Calculated properties

Calculations on the (1 1 0) surface of Ca-Zr-Pd compound Ca4ZrPd5 (No. 123) (film 9.7 angstroms in thickness) with DFT (PBEsol) yield a surface formation energy of 0.90 J/m^2.

Calculations on a titanium dopant on a tin site in CaBi2SnO6 (calcium bismuth tin oxide) (No. 146) (1 out of 4) with r2SCAN meta-GGA yield a lattice constant a of 5.865 Å, a cell length c of 14.75 Å, a doped-site bond distance d_avg, averaged over the 6 nearest neighbours of 2.009 Å and a per-atom volume change ΔV/V0 of -1.249 %.

With r2SCAN meta-GGA, we obtain for the Cr-Rh compound CrRh8 (No. 139) a DOS near EF (about ±0.2 eV) of 0.961 states/eV per atom.

Calculations on a cobalt dopant on an aluminum site (site 3 of 3) in Fe-Al compound FeAl6 (No. 63) (1 out of 24) with HSE06 hybrid DFT yield a DOS near EF (about ±0.4 eV) of 0.239 states/eV per atom.

Calculations on a neutral vacancy on the rubidium sublattice in Rb2MnHgCl6 (rubidium manganese mercury chloride) (No. 148) (30 atoms per supercell, pure elements as reference) with r2SCAN+rVV10 (remark: not the ground state) yield an E_form of 4.73 eV.

Calculations on the Ca-Cd-Bi compound Ca2CdBi2 (No. 36) with HSE03+SOC yield a calculated E_gap of 0.00 eV.

With SG4, we obtain for the (0 1 0) surface of BaSr5O6 (barium strontium oxide) (No. 12) (film 5.5 angstroms in thickness) (remark: doubtful: it includes the strain energy of another functional's geometry) a surface formation energy of 1.42 J/m^2.

With r2SCAN meta-GGA, we obtain for the (10-10) surface of Mg-Rh compound Mg2Rh (No. 189) (film 19.4 angstroms in thickness) a DOS near EF (about ±0.2 eV) of 0.328 states/eV per atom.

Calculations on the Mg-Cd-Hf-Bi compound Mg3CdHf4Bi4 (No. 38) with r2SCAN meta-GGA yield a DOS near EF (about ±0.4 eV) of 0.432 states/eV per atom and a mixing energy relative to MgHfBi and CdHfBi in the I4/mmm structure of 2.410 meV atom⁻¹.

Calculations on a platinum dopant on a nickel site in Ni3Si (nickel silicide) (No. 194) (1 out of 18) with r2SCAN meta-GGA yield a substitution energy E_sub of 0.19 eV.

With HSE06 hybrid DFT, we obtain for the (11-20) surface of CaCu2As2 (calcium copper arsenide) (No. 164) (film 6.0 angstroms in thickness) (remark: doubtful: it includes the strain energy of another functional's geometry) a surface formation energy of 0.74 J/m^2.

With HSE06 hybrid DFT, we obtain for Cu3InP2O8 (C2/m) a calculated E_gap of 2.38 eV.

Calculations on a neutral platinum-on-arsenic antisite (site 3 of 3) in La2MnPt3As4 (lanthanum manganese platinum arsenide) (No. 115) (30 atoms per supercell, pure elements as reference) with r2SCAN meta-GGA (remark: not the ground state) yield an E_form of 1.05 eV.

With rSCAN, we obtain for beta-Mg2Si (remark: doubtful: it includes the strain energy of another functional's geometry) a ΔHf of -0.22 eV/atom. As measured, it has a formation enthalpy of -63.59 kJ/mol, or -0.2197 eV/atom (cubic).

With DFT (PBEsol), we obtain for an indium dopant on a tin site in Ti-Sn compound Ti2Sn (No. 63) (1 out of 12) a DOS near EF (about ±0.4 eV) of 1.097 states/eV per atom.

Calculations on the (1 1 0) surface of Ba2Sn3O8 (barium tin oxide) (No. 12) (film 5.7 angstroms in thickness) with optPBE-vdW yield an electron affinity χ of 3.03 eV.

With HSE06@PBE, we obtain for the (11-20) surface of LaLuO3 (P3m1) (3.7 Å film) an IP of 5.75 eV.

Calculations on CrGeO4 (1 1 0) (No. 109) (film 6.6 angstroms in thickness) with r2SCAN+rVV10 yield an electron work function of 7.07 eV.

Calculations on a chlorine dopant on an oxygen site in AgNCO (No. 63) (x_Cl = 8.33%) with rVV10 yield a lattice constant a of 3.680 Å, a unit cell dimension b of 11.09 Å, a cell length c of 6.134 Å, a mean distance between the dopant and the closest atom of 2.650 Å and a per-atom volume change ΔV/V0 of 2.179 %.

With HISS, we obtain for the (1 0 0) surface of PbSn4S5 (lead tin sulfide) (No. 79) (film 4.6 angstroms in thickness) an IP of 5.08 eV.

Calculations on F substituting for O in Ti6NO (R-3) (1 in 4) with optPBE-vdW yield a DOS near EF (about ±0.4 eV) of 0.774 states/eV per atom.

Calculations on the Mn-Pt-Sn compound MnPt2Sn4 (No. 166) with HSE06 hybrid DFT yield a DOS near EF (about ±0.2 eV) of 0.262 states/eV per atom, an electron spin polarization in an energy window around EF of 10.41 % and a highest spin magnetic moment among all atomic sites of 4.310 μ_B.

Calculations on the (101) surface of SrRhGa (P4/nmm) (3.7 Å film) with DFT (PBEsol) yield a surface formation energy of 0.98 J/m^2.

Calculations on TlHfS2F (1 0 0) (No. 11) (film 15.0 angstroms in thickness) with DFT-LDA yield an electron affinity χ of 4.78 eV.

With DFT (PBEsol), we obtain for In4P3As (No. 156) a minimum optical phonon frequency ω_min at the Γ point (imaginary modes negative) of 37.73 1/cm.

Calculations on the (0 0 1) surface of Al2O3 (aluminum oxide) (No. 15) (film 11.6 angstroms in thickness) with sX-LDA yield a calculated minimum vertical band gap of 5.278 eV. In experiments on bulk Al2O3 (α (corundum), R-3c), the band gap is 9.0 eV (approximate value).

With r2SCAN meta-GGA, we obtain for Os substituting for Fe in Mn3Fe2Ge3 (P63/mcm) (1 in 8) a lattice constant a of 7.199 Å, a cell length c of 4.921 Å, a doped-site bond distance d_avg, averaged over the 8 nearest neighbours of 2.554 Å and a per-atom volume change ΔV/V0 of 0.811 %.

With r2SCAN+D3(BJ), we obtain for BiSbSSe2 (No. 6) an avg. distance from Sb to its 6 NNs of 2.868 Å and an avg. distance from Bi to its 6 NNs of 2.919 Å.

With r2SCAN meta-GGA, we obtain for the (0 0 1) surface of SrIrO4 (strontium iridium oxide) (No. 15) (film 5.1 angstroms in thickness) a DOS near EF (about ±0.2 eV) of 0.791 states/eV per atom.

With r2SCAN meta-GGA, we obtain for In2PSb (10-10) (No. 164) (film 6.9 angstroms in thickness) a mean nearest-neighbour distance of 2.655 Å, a film thickness t from the outermost nuclear positions of 7.212 Å and a minimum atomic pair distance r_min of 2.482 Å.

Calculations on the (1 1 0) surface of Mn2TiS4 (manganese titanium sulfide) (No. 12) (film 9.4 angstroms in thickness) with DFT (PBEsol) yield a net spin moment of 0.94 Bohr magnetons per atom.

Calculations on the Ba-Mg-In compound Ba6Mg2In (No. 69) with r2SCAN meta-GGA yield a lattice constant a of 6.177 Å, a unit cell dimension b of 15.54 Å and a cell length c of 18.56 Å.